First-principles data

A two-dimensional (2D) nanosheet of AsSbSeTe2 was studied in LDA (remark: doubtful), where its E_vac − E_VBM equals 5.6 eV.
Within HSE06@PBE, a two-dimensional (2D) nanosheet of Bi2Se3 is found to have an E_vac − E_VBM of 6.3 eV.
Within SCAN, a two-dimensional (2D) nanosheet of ZrS2 (+0.75% uniaxial strain along a shortest lattice vector) is found to have an E_vac − E_VBM of 6.8 eV.
A two-dimensional (2D) nanosheet of AuBr was studied in GGA-PBEsol, where its E_vac − E_VBM equals 5.8 eV.
Within HSE06@PBE, a two-dimensional (2D) nanosheet of Ge2SSe is found to have an E_vac − E_VBM of 5.1 eV.
Within HSEsol, a two-dimensional (2D) nanosheet of BiSb3Te6 (+3% biaxial strain in its plane) is found to have an E_vac − E_VBM of 5.7 eV.
A two-dimensional (2D) nanosheet of WMoTe4 was studied in PBE0@PBE, where its E_vac − E_VBM equals 5.3 eV.
Within GGA-PBE, a sheet of HfZr3S8 is found to have an E_vac − E_VBM of 6.5 eV.
Within HSE06@PBE, a two-dimensional (2D) nanosheet of InGaS2 (remark: doubtful) is found to have an E_vac − E_VBM of 7.1 eV.
A two-dimensional (2D) nanosheet of GeSb2SeTe3 (+3.6% uniaxial strain in its plane, at right angles to a shortest lattice vector, other dimensions held) was studied in GGA-PBE (remark: doubtful), where its E_vac − E_VBM equals 5.8 eV.
Within r²SCAN, a two-dimensional (2D) nanosheet of GeTe is found to have an E_vac − E_VBM of 4.3 eV.
Within MS2, a two-dimensional (2D) nanosheet of GeSb2Te4 (remark: doubtful) is found to have an E_vac − E_VBM of 5.1 eV.